Calculated properties

[RPBE//rev-vdW-DF2] adlayer of dmap on Ni(111), 0.85 nm² cell, dmap: 1-dimethylamino-2-propoxide (remark: not checked against measurements): mean energy of formation per adspecies at a surface density of 1.2 nm⁻², relative to CH4, H2O, NH3 and H2 gases = 5.97 eV, mean energy of formation per adspecies at a surface density of 2.4 nm⁻², relative to CH4, H2O, NH3 and H2 gases = 6.20 eV, mean energy of formation per adspecies at a surface density of 3.5 nm⁻², relative to CH4, H2O, NH3 and H2 gases = 6.76 eV, mean energy of formation per adspecies at a surface density of 4.7 nm⁻², relative to CH4, H2O, NH3 and H2 gases = 7.16 eV
[rev-vdW-DF2] surface-bound NH on the (321) facet of molybdenum, in-plane cell area 1.11 nm²: ΔEf per adsorbate at 0.9 nm^-2 vs. NH3(g) and H2(g), mean = -1.36 eV, ΔEf per adsorbate at 3.6 nm^-2 vs. NH3(g) and H2(g), mean = -1.36 eV, ΔEf per adsorbate at 5.4 nm^-2 vs. NH3(g) and H2(g), mean = -1.30 eV, ΔEf per adsorbate at 7.2 nm^-2 vs. NH3(g) and H2(g), mean = -1.25 eV, ΔEf per adsorbate at 9.0 nm^-2 vs. NH3(g) and H2(g), mean = -1.23 eV, ΔEf per adsorbate at 10.8 nm^-2 vs. NH3(g) and H2(g), mean = -1.13 eV
[optB88-vdW//rev-vdW-DF2] C adatom overlayer on Ni/Si-terminated NiSi(111), in-plane cell area 1.16 nm² (remark: not checked against measurements; the surface itself rearranges; at best metastable in rev-vdW-DF2; lies above a mixture of thinner and denser layers in rev-vdW-DF2): ΔEf per adsorbate at 12.1 nm^-2 vs. CH4(g) and H2(g), mean = 2.34 eV
[optB88-vdW//rev-vdW-DF2] an adlayer of atomic Si on Ni-terminated δ-Ni2Si(100) (axes b < a < c), 1.05 nm² cell (remark: not checked against measurements): ΔEf per adsorbate at 1.0 nm^-2 vs. SiH4(g) and H2(g), mean = -0.53 eV, ΔEf per adsorbate at 3.8 nm^-2 vs. SiH4(g) and H2(g), mean = -0.51 eV, ΔEf per adsorbate at 7.6 nm^-2 vs. SiH4(g) and H2(g), mean = -0.50 eV, ΔEf per adsorbate at 9.6 nm^-2 vs. SiH4(g) and H2(g), mean = -0.44 eV, ΔEf per adsorbate at 11.5 nm^-2 vs. SiH4(g) and H2(g), mean = -0.42 eV, ΔEf per adsorbate at 13.4 nm^-2 vs. SiH4(g) and H2(g), mean = -0.40 eV
[r2SCAN+rVV10//rev-vdW-DF2] an adlayer of NH on Si-terminated hexagonal MoSi2(10-11), 1.07 nm² cell (remark: not checked against measurements; the surface itself rearranges; lies above a mixture of thinner and denser layers in rev-vdW-DF2): ΔEf per adsorbate at 14.1 nm^-2 vs. NH3(g) and H2(g), mean = -0.45 eV
[r2SCAN+rVV10//rev-vdW-DF2] layer of adsorbed CH3O on Si/Ti-terminated C54-phase TiSi2(131) (lattice parameters a < b < c), in-plane cell area 1.11 nm² (remark: not checked against measurements; the surface itself rearranges): average formation energy per adsorbate at a coverage of 8.1 nm⁻², relative to gas-phase CH4, H2O and H2 = -0.05 eV
[RPBE//rev-vdW-DF2] Cp/HfN(100) (Hf/N-terminated), in-plane cell area 1.03 nm² (remark: not checked against measurements): ΔEf per adsorbate at 1.0 nm^-2 vs. CH4(g) and H2(g), mean = 5.58 eV, ΔEf per adsorbate at 1.9 nm^-2 vs. CH4(g) and H2(g), mean = 5.57 eV
[RPBE//rev-vdW-DF2] Rh adlayer on the mixed Al/Rh-terminated RhAl(110) surface, in-plane cell area 1.01 nm² (remark: not checked against measurements): mean formation energy per adsorbate under Rh-rich conditions (μ_Rh of the bulk solid) at 1.0 nm⁻² = 0.76 eV, mean formation energy per adsorbate under Rh-rich conditions (μ_Rh of the bulk solid) at 15.8 nm⁻² = 0.16 eV
[rev-vdW-DF2] adlayer of acac on Si-terminated CoSi2(111), 1.49 nm² cell, acac: acetylacetonate (remark: not checked against measurements; the surface itself rearranges; a forced packing, past saturation): average formation energy per adsorbate at a coverage of 6.1 nm⁻², relative to gas-phase CH4, H2O and H2 = 5.86 eV
[r2SCAN+rVV10//rev-vdW-DF2] an adlayer of atomic F on Si/Ti-terminated Ti5Si3(0001), 1.44 nm² cell (remark: not checked against measurements; the surface itself rearranges; at best metastable in rev-vdW-DF2; run without spin, with rev-vdW-DF2's change with spin added; the program warned about an electronic state; may be far too high, as forms that rebuild the surface were set aside): adsorbate formation energy averaged over the layer, 18.1 nm⁻², with the chemical potential set by F2(g) = -3.96 eV
[RPBE//rev-vdW-DF2] H-adsorbed γ-TiAl(110), Al-terminated, in-plane cell area 1.37 nm² (remark: not checked against measurements): adsorbate formation energy averaged over the layer, 13.1 nm⁻², with the chemical potential set by H2(g) = -0.20 eV, adsorbate formation energy averaged over the layer, 17.5 nm⁻², with the chemical potential set by H2(g) = -0.13 eV, adsorbate formation energy averaged over the layer, 21.9 nm⁻², with the chemical potential set by H2(g) = -0.07 eV, adsorbate formation energy averaged over the layer, 23.4 nm⁻², with the chemical potential set by H2(g) = -0.06 eV
[rev-vdW-DF2] surface-bound CH3O on the (211) facet of rhodium, in-plane cell area 1.07 nm² (remark: the surface itself rearranges; at best metastable in rev-vdW-DF2): average formation energy per adsorbate at a coverage of 13.1 nm⁻², relative to gas-phase CH4, H2O and H2 = 1.65 eV
[rev-vdW-DF2] an adlayer of NH2 on Ru/Si-terminated CsCl-type RuSi(110), 0.97 nm² cell (remark: not checked against measurements; at best metastable in rev-vdW-DF2; lies above a mixture of thinner and denser layers in rev-vdW-DF2): ΔEf per adsorbate at 13.4 nm^-2 vs. NH3(g) and H2(g), mean = 0.19 eV
[optB88-vdW//rev-vdW-DF2] N overlayer of adatoms on Si-terminated NiSi2(111), in-plane cell area 1.15 nm² (remark: not checked against measurements; the surface itself rearranges; at best metastable in rev-vdW-DF2; lies above a mixture of thinner and denser layers in rev-vdW-DF2; may be far too high, as forms that rebuild the surface were set aside): adsorbate formation energy averaged over the layer, 5.2 nm⁻², with the chemical potential set by N2(g) = 0.05 eV
[optB88-vdW//rev-vdW-DF2] overlayer of CH3C on Al-terminated Al3Ti(110), in-plane cell area 1.4 nm² (remark: not checked against measurements; the surface itself rearranges): ΔEf per adsorbate at 5.7 nm^-2 vs. CH4(g) and H2(g), mean = 2.01 eV, ΔEf per adsorbate at 7.1 nm^-2 vs. CH4(g) and H2(g), mean = 2.09 eV
[rev-vdW-DF2] surface-bound BH on the (0001) facet of ruthenium, in-plane cell area 1.02 nm²: ΔEf per adsorbate at 21.6 nm^-2 vs. BH3(g) and H2(g), mean = -1.55 eV, ΔEf per adsorbate at 23.6 nm^-2 vs. BH3(g) and H2(g), mean = -1.45 eV
[optB88-vdW//rev-vdW-DF2] an adlayer of atomic I on Sc/Si-terminated ScSi(010) (axes c < a < b), 1.16 nm² cell (remark: not checked against measurements; the program warned about an electronic state): adsorbate formation energy averaged over the layer, 0.9 nm⁻², with the chemical potential set by I2(g) = -2.80 eV, adsorbate formation energy averaged over the layer, 1.7 nm⁻², with the chemical potential set by I2(g) = -2.76 eV, adsorbate formation energy averaged over the layer, 2.6 nm⁻², with the chemical potential set by I2(g) = -2.72 eV, adsorbate formation energy averaged over the layer, 3.4 nm⁻², with the chemical potential set by I2(g) = -2.69 eV, adsorbate formation energy averaged over the layer, 4.3 nm⁻², with the chemical potential set by I2(g) = -2.60 eV, adsorbate formation energy averaged over the layer, 5.2 nm⁻², with the chemical potential set by I2(g) = -2.52 eV
[r2SCAN+rVV10//rev-vdW-DF2] adsorbed layer of C atoms on Al-terminated theta-CuAl2(001), in-plane cell area 1.46 nm² (remark: not checked against measurements; the surface itself rearranges; at best metastable in rev-vdW-DF2): ΔEf per adsorbate at 12.3 nm^-2 vs. CH4(g) and H2(g), mean = 2.35 eV
[r2SCAN+rVV10//rev-vdW-DF2] atomic nitrogen overlayer on the copper (111) surface, in-plane cell area 0.9 nm² (remark: the surface itself rearranges): adsorbate formation energy averaged over the layer, 4.4 nm⁻², with the chemical potential set by N2(g) = 0.63 eV, adsorbate formation energy averaged over the layer, 6.7 nm⁻², with the chemical potential set by N2(g) = 0.81 eV
[optB88-vdW//rev-vdW-DF2] H adatom overlayer on Al/Co-terminated CoAl(110), in-plane cell area 0.91 nm² (remark: not checked against measurements): adsorbate formation energy averaged over the layer, 1.1 nm⁻², with the chemical potential set by H2(g) = -0.68 eV, adsorbate formation energy averaged over the layer, 4.4 nm⁻², with the chemical potential set by H2(g) = -0.67 eV, adsorbate formation energy averaged over the layer, 6.6 nm⁻², with the chemical potential set by H2(g) = -0.64 eV, adsorbate formation energy averaged over the layer, 8.8 nm⁻², with the chemical potential set by H2(g) = -0.62 eV, adsorbate formation energy averaged over the layer, 13.2 nm⁻², with the chemical potential set by H2(g) = -0.48 eV, adsorbate formation energy averaged over the layer, 15.4 nm⁻², with the chemical potential set by H2(g) = -0.43 eV
[optB88-vdW//rev-vdW-DF2] F adatom overlayer on Al/Ni-terminated NiAl(110), in-plane cell area 0.94 nm² (remark: not checked against measurements; the surface itself rearranges; at best metastable in rev-vdW-DF2; may be far too high, as forms that rebuild the surface were set aside): adsorbate formation energy averaged over the layer, 16.0 nm⁻², with the chemical potential set by F2(g) = -3.93 eV
[RPBE//rev-vdW-DF2] layer of surface-bound Br atoms on (021)-oriented ZrSi2 with silicon termination (unit cell with c < a < b), in-plane cell area 0.92 nm² (remark: not checked against measurements): adsorbate formation energy averaged over the layer, 7.6 nm⁻², with the chemical potential set by Br2(g) = -1.25 eV, adsorbate formation energy averaged over the layer, 8.7 nm⁻², with the chemical potential set by Br2(g) = -1.13 eV, adsorbate formation energy averaged over the layer, 9.8 nm⁻², with the chemical potential set by Br2(g) = -1.06 eV
[RPBE//rev-vdW-DF2] surface-bound SiF on the (111) facet of iridium, in-plane cell area 1.03 nm² (remark: at best metastable in rev-vdW-DF2; lies above a mixture of thinner and denser layers in rev-vdW-DF2): average formation energy per adsorbate at a coverage of 13.6 nm⁻², relative to gas-phase HF, SiH4 and H2 = -1.32 eV
[rev-vdW-DF2] an adlayer of atomic N on Al/Ir-terminated IrAl(110), 1.02 nm² cell (remark: not checked against measurements; the surface itself rearranges; lies above a mixture of thinner and denser layers in rev-vdW-DF2): adsorbate formation energy averaged over the layer, 7.8 nm⁻², with the chemical potential set by N2(g) = 0.26 eV, adsorbate formation energy averaged over the layer, 9.8 nm⁻², with the chemical potential set by N2(g) = 0.30 eV